First-principles data

Q: What does DFT-r2SCAN give for CuV3O9 [P-6c2]?
A: The density is 2.75 g cm⁻³, the decomposition energy (negative if stable) is 93 meV/atom and the cohesive energy of the solid is 5.39 eV/atom.

Q: What does r2SCAN+D4 give for Y3Bi2I2 [R-3m, No. 166]?
A: The density is 6.44 g cm⁻³, the decomposition energy (negative if stable) is -8 meV/atom and the D(EF) is 0.22 per eV per atom.

Task: estimate the DFT-r2SCAN result for Hf4Ge4Si4H [Cm, No. 8] (NM calculation).
Answer: density 8.96 g cm⁻³, cohesive energy of the solid 5.14 eV/atom and D(EF) 0.287 per eV per atom

Q: What does r2SCAN+rVV10 give for V2W8Mo2O35 [C2, No. 5]?
A: The density is 6.13 g cm⁻³, the decomposition energy (negative if stable) is 37 meV/atom and the cohesive energy of the solid is 6.30 eV/atom.

Measurements on BiIrS (P213) find a density of 12.41 g/cm³ (pyrite type, 298 K, ordered, X-ray density).
Q: What does DFT-r2SCAN give for ullmannite-type BiIrS?
A: The density is 12.15 g cm⁻³, the decomposition energy (negative if stable) is -29 meV/atom and the cohesive energy of the solid is 4.44 eV/atom.

Q: What does DFT-r2SCAN give for ReAs2 [P6_3/mmc, No. 194]?
A: The density is 10.51 g cm⁻³, the decomposition energy (negative if stable) is 172 meV/atom, the cohesive energy of the solid is 4.36 eV/atom and the D(EF) is 0.73 per eV per atom.

Q: What does DFT-r2SCAN give for CsTb7Ni4Cu12Si14Bi2 [P4/mmm, No. 123]?
A: The density is 7.43 g cm⁻³, the decomposition energy (negative if stable) is 17 meV/atom and the D(EF) is 0.31 per eV per atom.

Task: estimate the DFT-r2SCAN result for Hf3GeSe7 [P-3].
Answer: density 6.78 g cm⁻³, decomposition energy (negative if stable) 44 meV/atom and cohesive energy of the solid 4.97 eV/atom

Q: What does r2SCAN+rVV10 give for Cs2AgBr3 [Pnma, No. 62]?
A: The density is 4.46 g cm⁻³, the decomposition energy (negative if stable) is 3 meV/atom and the cohesive energy of the solid is 3.05 eV/atom.

Task: estimate the DFT-r2SCAN result for Zr8O3N [C2/m, No. 12].
Answer: density 6.77 g cm⁻³, decomposition energy (negative if stable) 56 meV/atom, cohesive energy of the solid 6.68 eV/atom and D(EF) 0.27 per eV per atom

Task: estimate the DFT-r2SCAN result for ScZrSi3Cl [Cmcm, No. 63].
Answer: density 3.96 g cm⁻³, decomposition energy (negative if stable) 59 meV/atom, cohesive energy of the solid 5.18 eV/atom and D(EF) 0.20 per eV per atom

Task: estimate the DFT-r2SCAN result for Cu9O2 [Immm].
Answer: density 7.84 g cm⁻³, decomposition energy (negative if stable) 120 meV/atom, cohesive energy of the solid 3.86 eV/atom and D(EF) 0.24 per eV per atom

Q: What does DFT-r2SCAN give for Ti2WRu5B2 [P4/mbm, No. 127]?
A: The density is 10.43 g cm⁻³, the decomposition energy (negative if stable) is -12 meV/atom, the cohesive energy of the solid is 6.67 eV/atom and the D(EF) is 0.20 per eV per atom.

Task: estimate the DFT-r2SCAN result for SmBiO3 [Ibca, No. 73] (NM calculation).
Answer: density 8.08 g cm⁻³

Task: estimate the r2SCAN+U result for KCu3Ni3Sc(P2O7)4 [P1].
Answer: density 3.93 g cm⁻³ and decomposition energy (negative if stable) 43 meV/atom

Task: estimate the DFT-r2SCAN result for Ni3Ga4Ge3 [Im-3m, No. 229].
Answer: density 7.51 g cm⁻³, cohesive energy of the solid 3.79 eV/atom and D(EF) 0.511 per eV per atom

Q: What does r2SCAN+rVV10 give for In31Bi29O [Cm, No. 8]?
A: The density is 8.72 g cm⁻³, the decomposition energy (negative if stable) is 43 meV/atom, the cohesive energy of the solid is 2.65 eV/atom and the D(EF) is 0.26 per eV per atom.

Task: estimate the DFT-r2SCAN result for Pd2AuAl [P4/mmm, No. 123].
Answer: density 11.99 g cm⁻³, decomposition energy (negative if stable) -6 meV/atom, cohesive energy of the solid 4.44 eV/atom and D(EF) 0.30 per eV per atom

Q: What does r2SCAN+rVV10 give for ThNi3 [P6_3/mmc, No. 194]?
A: The density is 11.29 g cm⁻³, the cohesive energy of the solid is 5.58 eV/atom and the D(EF) is 0.326 per eV per atom.

Q: What does r2SCAN+rVV10 give for BaTeS3 [P2_1/m, No. 11]?
A: The density is 4.20 g cm⁻³, the decomposition energy (negative if stable) is 13 meV/atom and the cohesive energy of the solid is 3.87 eV/atom.

Q: What does DFT-r2SCAN give for La8PtTa6MoO32 [P1, No. 1]?
A: The density is 7.61 g cm⁻³, the decomposition energy (negative if stable) is 28 meV/atom and the cohesive energy of the solid is 7.03 eV/atom.

Task: estimate the DFT-PBEsol result for Zr12BC6N5 [P-3m1, No. 164].
Answer: density 6.92 g cm⁻³, decomposition energy (negative if stable) 49 meV/atom and D(EF) 0.20 per eV per atom

Task: estimate the r2SCAN+rVV10 result for Ba4SiN4 [P-43n].
Answer: density 6.12 g cm⁻³, decomposition energy (negative if stable) 102 meV/atom and cohesive energy of the solid 4.58 eV/atom

Q: What does r2SCAN+rVV10 give for TiAl3-type NbGa3?
A: The density is 8.08 g cm⁻³, the decomposition energy (negative if stable) is -25 meV/atom, the cohesive energy of the solid is 4.34 eV/atom and the D(EF) is 0.15 per eV per atom.